Computed values

Within transition-state theory on optB88-vdW//r2SCAN+rVV10, H2O adsorbed on a full inhibitor layer of acetic acid (bound by AcOH + OH* → C2H3O2* + H2O; 3.8 per nm²) on model Ru native oxide: disordered RuO2 overlayer on Ru(0001), 3.8 OH per nm² (1.57 nm² surface unit cell) (remark: r2SCAN+rVV10 missed its lab check on layers' densities and losses; its electronic state is in doubt; one patch of a glass that a learned potential made) is found to have an Arrhenius activation energy of molecular desorption at 250 °C of 1.07 eV, a log10(k_des/s⁻¹) for molecular desorption at 150 °C of 4.5, a log10(k_des/s⁻¹) for molecular desorption at 250 °C of 6.9, a log10(k_des/s⁻¹) for molecular desorption at 350 °C of 8.6 and a log10(k_des/s⁻¹) for molecular desorption at 450 °C of 9.8.
Within transition-state theory on rev-vdW-DF2//r2SCAN+rVV10, (1-ethyl-1,4-cyclohexadiene)(ethylbenzene)ruthenium adsorbed on low-cristobalite SiO2(101) carrying 4.9 Si-H moieties per nm² (1.63 nm² surface unit cell) (remark: not checked against measurements) is found to have an Arrhenius activation energy of molecular desorption at 250 °C of 0.49 eV, a log10(k_des/s⁻¹) for molecular desorption at 150 °C of 11.9 and a log10(k_des/s⁻¹) for molecular desorption at 250 °C of 13.0.
Tetrakis(tert-butoxo)hafnium adsorbed on O-terminated TiN(111) with 1 ML O on the sites of the next N layer and H on 1/3 of the O atoms (1.62 nm² surface unit cell) was studied in transition-state theory on optB88-vdW//r2SCAN+rVV10 (remark: not checked against measurements; a lower, reacted state exists), where its Arrhenius activation energy of molecular desorption at 250 °C equals 1.74 eV, its log10(k_des/s⁻¹) for molecular desorption at 150 °C equals 5.6, its log10(k_des/s⁻¹) for molecular desorption at 250 °C equals 9.5 and its log10(k_des/s⁻¹) for molecular desorption at 350 °C equals 12.2.
Within transition-state theory on ωB97M-V//r2SCAN+rVV10, octylphosphonic acid adsorbed on a-HfO2 with an OH site density of 6.7 sites/nm² (2.39 nm² surface unit cell) (remark: not checked against measurements; one patch of a glass that a learned potential made) is found to have an Arrhenius activation energy of molecular desorption at 250 °C of 2.30 eV, a log10(k_des/s⁻¹) for molecular desorption at 150 °C of -5.2, a log10(k_des/s⁻¹) for molecular desorption at 250 °C of 0.1, a log10(k_des/s⁻¹) for molecular desorption at 350 °C of 3.6 and a log10(k_des/s⁻¹) for molecular desorption at 450 °C of 6.2.
H2O adsorbed on a full inhibitor layer of butanethiol (bound by BuSH + OH* → C4H9S* + H2O; 4.1 per nm²) on amorphous MoO3 with 4.1 × 10¹⁴ OH/cm² (model of Mo native oxide) (1.46 nm² surface unit cell) was studied in transition-state theory on optB88-vdW//r2SCAN+rVV10 (remark: r2SCAN+rVV10 missed its lab check on layers' densities and losses; one patch of a glass that a learned potential made), where its Arrhenius activation energy of molecular desorption at 250 °C equals 0.34 eV, its log10(k_des/s⁻¹) for molecular desorption at 150 °C equals 11.7, its log10(k_des/s⁻¹) for molecular desorption at 250 °C equals 12.5 and its log10(k_des/s⁻¹) for molecular desorption at 350 °C equals 13.0.
Tricarbonyl(cycloheptatriene)molybdenum adsorbed on a full inhibitor layer of acetic acid (bound by AcOH → C2H3O* + O* + ½ H2; 3.9 per nm²) on clean Mo(110) surface (1.54 nm² surface unit cell) was studied in transition-state theory on rev-vdW-DF2//r2SCAN+rVV10 (remark: not checked against measurements; with estimated vibrations), where its Arrhenius activation energy of molecular desorption at 250 °C equals 0.55 eV, its log10(k_des/s⁻¹) for molecular desorption at 150 °C equals 11.3 and its log10(k_des/s⁻¹) for molecular desorption at 250 °C equals 12.6.
Within transition-state theory on r2SCAN+rVV10, TiBr4 adsorbed on a full inhibitor layer of (dimethylamino)trimethylsilane (bound by SiMe3(NMe2) → SiC5H14N* + ½ H2; 1.9 per nm²) on clean Ru(0001) surface (1.57 nm² surface unit cell) (remark: not checked against measurements; it binds more strongly between the inhibitors; the adsorbed precursor is ionized, so this holds only at about one per cell; with estimated vibrations) is found to have an Arrhenius activation energy of molecular desorption at 400 °C of 0.83 eV, a lg(A/s⁻¹) for desorption of the undissociated molecule, T = 400 °C of 16.8, a log10(k_des/s⁻¹) for molecular desorption at 250 °C of 8.7, a log10(k_des/s⁻¹) for molecular desorption at 400 °C of 10.5 and a log10(k_des/s⁻¹) for molecular desorption at 550 °C of 11.6.
Within transition-state theory on optB88-vdW//r2SCAN+rVV10, MoCl5 adsorbed on a full inhibitor layer of pyridine (bound by pyridine → C5H4N* + ½ H2; 5.2 per nm²), less one molecule per cell, on bare cubic TaN(100), distorted (1.54 nm² cell) (remark: not checked against measurements; each molecule is taken to wait as the bound ion; its electronic state is in doubt; the adsorbed precursor is ionized, so this holds only at about one per cell; the ideal slab's distortion is peculiar to this cell; with estimated vibrations) is found to have an Arrhenius activation energy of molecular desorption at 400 °C of 2.08 eV, a log10(k_des/s⁻¹) for molecular desorption at 250 °C of -3.2, a log10(k_des/s⁻¹) for molecular desorption at 400 °C of 1.3 and a log10(k_des/s⁻¹) for molecular desorption at 550 °C of 4.1.
MoCl5 adsorbed on a full inhibitor layer of acetone (bound by acetone → C3H5O* + ½ H2; 4.7 per nm²), less one molecule per cell, on clean W(110) surface (1.48 nm² surface unit cell) was studied in transition-state theory on r2SCAN+rVV10 (remark: not checked against measurements; the inhibitors move aside, over an unknown barrier; with estimated vibrations), where its Arrhenius activation energy of molecular desorption at 400 °C equals 2.86 eV, its lg(A/s⁻¹) for desorption of the undissociated molecule, T = 400 °C equals 18.7, its log10(k_des/s⁻¹) for molecular desorption at 250 °C equals -8.9, its log10(k_des/s⁻¹) for molecular desorption at 400 °C equals -2.8 and its log10(k_des/s⁻¹) for molecular desorption at 550 °C equals 1.1.
Within transition-state theory on rev-vdW-DF2//r2SCAN+rVV10, bis(acetylacetonato)dioxomolybdenum adsorbed on a full inhibitor layer of bis(dimethylamino)dimethylsilane (bound by SiMe2(NMe2)2 + H* → SiC4H12N* + C2H7N; 1.8 per nm²), less one molecule per cell, on a-Al2O3 with an OH site density of 7.2 sites/nm² (1.11 nm² surface unit cell) (remark: not checked against measurements; crowded by its periodic images; one patch of a glass that a learned potential made; the slab has a lower form; with estimated vibrations) is found to have an Arrhenius activation energy of molecular desorption at 250 °C of 1.64 eV, a log10(k_des/s⁻¹) for molecular desorption at 150 °C of 1.9, a log10(k_des/s⁻¹) for molecular desorption at 250 °C of 5.7 and a log10(k_des/s⁻¹) for molecular desorption at 350 °C of 8.2.
Within transition-state theory on optB88-vdW//r2SCAN+rVV10, HfCl4 adsorbed on GaN(0001) with a mixed 3:1 OH:H2O termination, one group on every top Ga atom (1.05 nm² surface unit cell) (remark: not checked against measurements; includes a surface proton's move; the polar slab has an unscreened field; the slab has a lower form) is found to have an Arrhenius activation energy of molecular desorption at 250 °C of 1.82 eV, a log10(k_des/s⁻¹) for molecular desorption at 150 °C of -2.8, a log10(k_des/s⁻¹) for molecular desorption at 250 °C of 1.3, a log10(k_des/s⁻¹) for molecular desorption at 350 °C of 4.1 and a log10(k_des/s⁻¹) for molecular desorption at 450 °C of 6.1.
MoO2Cl2 adsorbed on clean Rh(111) surface (0.99 nm² surface unit cell) was studied in transition-state theory on optB88-vdW//r2SCAN+rVV10 (remark: not checked against measurements; its electronic state is in doubt; r2SCAN+rVV10's magnetism here may be an artefact), where its Arrhenius activation energy of molecular desorption at 250 °C equals 1.70 eV, its log10(k_des/s⁻¹) for molecular desorption at 150 °C equals -3.0, its log10(k_des/s⁻¹) for molecular desorption at 250 °C equals 0.9, its log10(k_des/s⁻¹) for molecular desorption at 350 °C equals 3.5 and its log10(k_des/s⁻¹) for molecular desorption at 450 °C equals 5.4.
Within transition-state theory on HSE06-D3(BJ)//r2SCAN+rVV10, MoCl5 adsorbed on a full inhibitor layer of (dimethylamino)trimethylsilane (bound by SiMe3(NMe2) + H* → SiC3H9* + C2H7N; 3.3 per nm²), less one molecule per cell, on Si0.5Ge0.5(100) with Si–Ge dimers each carrying OH on the Si and H on the Ge, the OH alternating sides along the row (1.22 nm² surface unit cell) (remark: not checked against measurements; an electron may have moved between the precursor and the surface; its electronic state is in doubt; one random arrangement of the alloy; with estimated vibrations) is found to have an Arrhenius activation energy of molecular desorption at 400 °C of 0.99 eV, a log10(k_des/s⁻¹) for molecular desorption at 250 °C of 6.8, a log10(k_des/s⁻¹) for molecular desorption at 400 °C of 9.0 and a log10(k_des/s⁻¹) for molecular desorption at 550 °C of 10.3.
Mo(CO)6 adsorbed on clean tungsten-terminated WC(0001) (0.88 nm² surface unit cell) was studied in transition-state theory on optB88-vdW//r2SCAN+rVV10 (remark: not checked against measurements), where its Arrhenius activation energy of molecular desorption at 250 °C equals 4.45 eV, its log10(k_des/s⁻¹) for molecular desorption at 150 °C equals -31.9, its log10(k_des/s⁻¹) for molecular desorption at 250 °C equals -21.8, its log10(k_des/s⁻¹) for molecular desorption at 350 °C equals -14.9 and its log10(k_des/s⁻¹) for molecular desorption at 450 °C equals -10.0.
H2 adsorbed on Si(100)-(2×1), with one H on each dimer atom, carrying the product of Si-H* + Ru(EtCp)(dmpd) → Si-Ru(EtCp)* + Hdmpd (1.18 nm² surface unit cell) was studied in transition-state theory on optB88-vdW//r2SCAN+rVV10 (remark: not checked against measurements; the reference surface relaxed to a lower form), where its Arrhenius activation energy of molecular desorption at 250 °C equals 0.21 eV, its log10(k_des/s⁻¹) for molecular desorption at 150 °C equals 9.3, its log10(k_des/s⁻¹) for molecular desorption at 250 °C equals 9.8, its log10(k_des/s⁻¹) for molecular desorption at 350 °C equals 10.1 and its log10(k_des/s⁻¹) for molecular desorption at 450 °C equals 10.3.
Within transition-state theory on optB88-vdW//r2SCAN+rVV10, tetrakis(dimethylamido)hafnium adsorbed on a full inhibitor layer of (dimethylamino)trimethylsilane (bound by SiMe3(NMe2) + H* → SiC3H9* + C2H7N; 2.3 per nm²), less one molecule per cell, on hydroxylated rutile SnO2(110) (4.7 terminal and 4.7 bridging OH per nm²) (1.29 nm² surface unit cell) (remark: not checked against measurements; sensitive to the slab's thickness; with estimated vibrations) is found to have an Arrhenius activation energy of molecular desorption at 250 °C of 1.32 eV, a log10(k_des/s⁻¹) for molecular desorption at 150 °C of 3.4, a log10(k_des/s⁻¹) for molecular desorption at 250 °C of 6.4 and a log10(k_des/s⁻¹) for molecular desorption at 350 °C of 8.4.